## monoclinic NdTm3S6 (P2_1/m, No. 11)
r²SCAN results
mean Bader charge (Nd): 1.97 e
mean Bader charge (Tm): 1.99 e
mean Bader charge (S): -1.32 e

## orthorhombic Ac3InO6 (Cmc2_1, No. 36)
r²SCAN results
mean Bader charge (In): 1.73 e
mean Bader charge (Ac): 2.26 e
mean Bader charge (O): -1.42 e

## triclinic Re4Al11 (P-1, No. 2)
r²SCAN results
mean Bader charge (Re): -4.88 e
mean Bader charge (Al): 1.77 e

## orthorhombic SrLa3Ru (Cmmm, No. 65)
r²SCAN results
mean Bader charge (Sr): 0.84 e
mean Bader charge (La): 0.40 e
mean Bader charge (Ru): -2.03 e